[r2SCAN] VNb2TaO8 [Cmm2], -1.5% equibiaxial strain in (001): a-axis lattice constant = 6.601 Å, b = 6.661 Å, unit-cell parameter c = 6.216 Å, crystallographic density D_x = 6.631 g/cm^3, mean nearest-neighbor separation = 1.983 Å, d_min(V–first shell) = 1.997 Å
[PBE] SnGe2Se2Te [P3m1], under uniaxial strain of +1.5% in the [11-20] direction: a-axis lattice constant = 4.151 Å, unit-cell parameter c = 10.65 Å, crystallographic density D_x = 5.693 g/cm^3, mean nearest-neighbor separation = 2.789 Å, d_min(Te–first shell) = 2.835 Å, distance from Te to its farthest first-shell neighbor = 2.858 Å
[PBE] Mo: a-axis lattice constant = 3.159 Å, crystallographic density D_x = 10.10 g/cm^3, mean nearest-neighbor separation = 2.736 Å; vs expt.: a = 3.147 Å (powder, 298 K, X-ray diffraction), density = 10.2 g/cm³ (cubic)
[PBE+D3(BJ)] VPtTe4 [P2/m], -3% equibiaxial strain in (100): a-axis lattice constant = 5.846 Å, b = 3.719 Å, unit-cell parameter c = 6.632 Å, crystallographic density D_x = 8.713 g/cm^3, mean nearest-neighbor separation = 2.675 Å, d_min(Te–first shell) = 2.665 Å
[r2SCAN] In8P3As5 [Amm2], Amm2 configuration, 42% heteroatomic pairs: a-axis lattice constant = 4.265 Å, b = 17.06 Å, unit-cell parameter c = 12.06 Å, crystallographic density D_x = 5.246 g/cm^3, mean nearest-neighbor separation = 2.592 Å
[PBE+D3(BJ)] SbNbTe4 [P-6m2], -1.2% uniaxial strain along [1-100]: a-axis lattice constant = 3.647 Å, unit-cell parameter c = 14.20 Å, crystallographic density D_x = 7.308 g/cm^3, mean nearest-neighbor separation = 2.909 Å, d_min(Nb–first shell) = 2.789 Å, distance from Nb to its farthest first-shell neighbor = 2.799 Å
[PBE] ScInN2 [P3m1], +2.4% equibiaxial strain in (0001): a-axis lattice constant = 3.651 Å, unit-cell parameter c = 5.382 Å, crystallographic density D_x = 5.020 g/cm^3, mean nearest-neighbor separation = 2.144 Å, d_min(Sc–first shell) = 2.114 Å, distance from Sc to its farthest first-shell neighbor = 2.155 Å
[rev-vdW-DF2] Mo4SeTe7 [Pm], +3% equibiaxial strain in (001): a-axis lattice constant = 6.250 Å, b = 3.610 Å, unit-cell parameter c = 13.76 Å, crystallographic density D_x = 7.252 g/cm^3, mean nearest-neighbor separation = 2.706 Å, d_min(Mo–first shell) = 2.577 Å
[r2SCAN] Sn2Ge3SSe4 [Cm], +0.5% equibiaxial strain in (001): a-axis lattice constant = 12.77 Å, b = 5.841 Å, unit-cell parameter c = 9.061 Å, crystallographic density D_x = 5.316 g/cm^3, mean nearest-neighbor separation = 2.590 Å, distance from Ge to its farthest first-shell neighbor = 3.435 Å
[PBEsol] YSc4AlN6 [Pm]: a-axis lattice constant = 5.530 Å, b = 3.167 Å, unit-cell parameter c = 7.761 Å, crystallographic density D_x = 4.641 g/cm^3, mean nearest-neighbor separation = 2.187 Å, interaxial angle β in the conventional cell = 90.53 deg
[rev-vdW-DF2] Sn2SSe [Amm2], -3% equibiaxial strain in (001): a-axis lattice constant = 4.068 Å, b = 4.061 Å, unit-cell parameter c = 11.78 Å, crystallographic density D_x = 5.949 g/cm^3, mean nearest-neighbor separation = 2.700 Å, d_min(Sn–first shell) = 2.638 Å
[PBE] HfTaO4 [R-3m], under uniaxial strain of -0.5% in the [0001] direction: a-axis lattice constant = 3.555 Å, unit-cell parameter c = 17.56 Å, crystallographic density D_x = 10.98 g/cm^3, mean nearest-neighbor separation = 2.176 Å, d_min(Ta–first shell) = 2.173 Å, distance from Ta to its farthest first-shell neighbor = 2.175 Å
[r2SCAN] TiTaSiGe [Pmmn], -1.2% biaxial strain in the (100) plane: a-axis lattice constant = 3.641 Å, b = 4.578 Å, unit-cell parameter c = 7.431 Å, crystallographic density D_x = 8.836 g/cm^3, mean nearest-neighbor separation = 2.565 Å, d_min(Si–first shell) = 2.530 Å
[PBEsol] Mg2GeSiN4 [I-4], at 5 GPa: a-axis lattice constant = 4.625 Å, unit-cell parameter c = 8.115 Å, crystallographic density D_x = 3.928 g/cm^3, mean nearest-neighbor separation = 1.840 Å, d_min(N–first shell) = 1.746 Å, distance from N to its farthest first-shell neighbor = 2.074 Å
[r2SCAN+D3(BJ)] WMo3S6Se2 [Cm], at 4 GPa: a-axis lattice constant = 24.60 Å, b = 3.168 Å, unit-cell parameter c = 5.483 Å, crystallographic density D_x = 6.544 g/cm^3, mean nearest-neighbor separation = 2.407 Å, d_min(Se–first shell) = 2.505 Å
[PBEsol] TiPdSi2 [Pmc2_1]: a-axis lattice constant = 3.729 Å, b = 4.757 Å, unit-cell parameter c = 6.524 Å, crystallographic density D_x = 6.040 g/cm^3, mean nearest-neighbor separation = 2.440 Å, d_min(Ti–first shell) = 2.446 Å
[PBE] MgH2 [P4_2/mnm], external pressure of 16 GPa: a-axis lattice constant = 4.121 Å, unit-cell parameter c = 2.887 Å, crystallographic density D_x = 1.783 g/cm^3, mean nearest-neighbor separation = 1.782 Å; vs expt.: MgH2 (TiO2 type, P42/mnm) at ambient pressure: density = 1.42 g/cm³
[PBE] Ti3Ta3Al2C4 [P-3m1]: a-axis lattice constant = 3.097 Å, unit-cell parameter c = 18.93 Å, crystallographic density D_x = 8.329 g/cm^3, mean nearest-neighbor separation = 2.271 Å, d_min(Ta–first shell) = 2.179 Å, distance from Ta to its farthest first-shell neighbor = 2.226 Å
[PBE] VNbO4 [Cmmm]: a-axis lattice constant = 6.624 Å, b = 6.731 Å, unit-cell parameter c = 3.002 Å, crystallographic density D_x = 5.158 g/cm^3, mean nearest-neighbor separation = 2.000 Å, d_min(V–first shell) = 1.990 Å
[PBE] BaSr2Ti3O9 [P-3m1], -1% equibiaxial strain in (0001): a-axis lattice constant = 5.564 Å, unit-cell parameter c = 6.917 Å, crystallographic density D_x = 5.373 g/cm^3, mean nearest-neighbor separation = 2.136 Å, d_min(O–first shell) = 1.975 Å, distance from O to its farthest first-shell neighbor = 1.982 Å
[PBE] HfPd5 [F-43m]: a-axis lattice constant = 7.347 Å, crystallographic density D_x = 11.90 g/cm^3, mean nearest-neighbor separation = 2.744 Å
[PBE+D3(BJ)] CdSn2ZnO4 [P4mm]: a-axis lattice constant = 3.929 Å, unit-cell parameter c = 8.805 Å, crystallographic density D_x = 5.855 g/cm^3, mean nearest-neighbor separation = 2.155 Å
[PBE+U] Mn4ZnAlO8 [F-43m]: a-axis lattice constant = 8.546 Å
[PBE] Au3Cu2Ag3 [P-4m2], +3% equibiaxial strain in (001): a-axis lattice constant = 4.161 Å, unit-cell parameter c = 7.715 Å, crystallographic density D_x = 12.95 g/cm^3, mean nearest-neighbor separation = 2.833 Å, d_min(Cu–first shell) = 2.829 Å, distance from Cu to its farthest first-shell neighbor = 2.942 Å
[PBEsol] PtInSn [F-43m]: a-axis lattice constant = 6.403 Å, crystallographic density D_x = 10.84 g/cm^3, mean nearest-neighbor separation = 2.773 Å
[PBEsol] Zn2Ga3AlO8 [R-3m], +0.75% equibiaxial strain in (0001): a-axis lattice constant = 5.921 Å, unit-cell parameter c = 14.21 Å, crystallographic density D_x = 5.713 g/cm^3, mean nearest-neighbor separation = 1.956 Å, d_min(O–first shell) = 1.937 Å, distance from O to its farthest first-shell neighbor = 2.003 Å
[rev-vdW-DF2] Sc2Ge2Te5 [P-3m1]: a-axis lattice constant = 4.169 Å, unit-cell parameter c = 17.07 Å, crystallographic density D_x = 5.645 g/cm^3, mean nearest-neighbor separation = 2.916 Å, d_min(Te–first shell) = 2.843 Å, distance from Te to its farthest first-shell neighbor = 3.065 Å
[PBE+U] Sb2Ni2Al2O9 [Pbam]: a-axis lattice constant = 8.009 Å, b = 8.287 Å, unit-cell parameter c = 5.926 Å
[PBE+D3(BJ)] TaMoSe4 [P-3m1], +0.75% biaxial strain in the (0001) plane: a-axis lattice constant = 3.379 Å, unit-cell parameter c = 25.27 Å, crystallographic density D_x = 7.879 g/cm^3, mean nearest-neighbor separation = 2.567 Å, d_min(Se–first shell) = 2.548 Å, distance from Se to its farthest first-shell neighbor = 2.587 Å
[PBE] HfZr2CN2 [I4mm]: a-axis lattice constant = 3.256 Å, unit-cell parameter c = 13.92 Å, crystallographic density D_x = 9.027 g/cm^3, mean nearest-neighbor separation = 2.286 Å
[PBE] PdNiSi [P-62m]: a-axis lattice constant = 6.156 Å, unit-cell parameter c = 3.502 Å, crystallographic density D_x = 8.374 g/cm^3, mean nearest-neighbor separation = 2.380 Å, d_min(Si–first shell) = 2.336 Å, distance from Si to its farthest first-shell neighbor = 2.569 Å
[PBEsol] Rb2MnF4 [I4/mmm], +0.75% equibiaxial strain in (001): a-axis lattice constant = 4.244 Å, unit-cell parameter c = 13.65 Å, crystallographic density D_x = 4.076 g/cm^3, mean nearest-neighbor separation = 2.287 Å, d_min(Mn–first shell) = 2.081 Å, distance from Mn to its farthest first-shell neighbor = 2.122 Å; vs expt.: unstrained Rb2MnF4 (K2NiF4 type, I4/mmm): a = 4.23 Å (single crystal, 300 K, X-ray diffraction), density = 3.95 g/cm³ (293 K, pycnometry)